GeSb4SiZn2(1 1 0) (space group I-4, #82) was studied in r²SCAN, where its surface energy equals 0.60 J/m^2.